Computed values

| Formula | System | Functional | Result |
|---|---|---|---|
| gas-phase protolysis Sc(MeCp)3 + N2H4 → Sc(NH2NH)(MeCp)2 + MeCpH | MeCpH: 1-methylcyclopentadiene | ωB97X-D3(BJ) | new Sc–N bond length in the first product 2.07 angstrom; Mayer bond order of the new Sc-N bond in the first product 1.35; partial atomic charge (Hirshfeld) on Sc in product 1 0.40 e; d(H–C) of the new bond in the second product 1.11 angstrom; Mayer's bond order for the new hydrogen-carbon bond in the second-listed product 0.92 |
| intermediate of the gas-phase ligand exchange Sc(Me-amd)Cp2 + Si2H6 → ScHCp2 + CH3NC(CH3)N(CH3)SiH2SiH3 | singlet, with both the old and the new bonds; Me-amd: N,N'-dimethylacetamidinate | ωB97X-D3(BJ) | length of the Sc–N bond that is cleaved in the reaction 2.19 angstrom; scandium-nitrogen bond order from Mayer analysis for the bond that the reaction breaks 0.57; length of the Si–H bond that is cleaved in the reaction 1.53 angstrom; silicon-hydrogen bond order from Mayer analysis for the bond that the reaction breaks 0.64; scandium–hydrogen distance for the bond that the reaction forms 1.98 angstrom; scandium-hydrogen bond order from Mayer analysis for the bond that the reaction forms 0.31 |
| product complex of the gas-phase ligand exchange Sc(N(CH3)2)3 + Zn(C2H5)2 → Sc(N(CH3)2)2(C2H5) + Zn(N(CH3)2)(C2H5) | S = 0 | ωB97X-D3(BJ) | length of the Sc–N bond that is cleaved in the reaction 2.17 angstrom; scandium-nitrogen bond order from Mayer analysis for the bond that the reaction breaks 0.49; length of the Zn–C bond that is cleaved in the reaction 4.75 angstrom; zinc-carbon bond order from Mayer analysis for the bond that the reaction breaks 0.00; scandium–carbon distance for the bond that the reaction forms 2.19 angstrom; scandium-carbon bond order from Mayer analysis for the bond that the reaction forms 0.98 |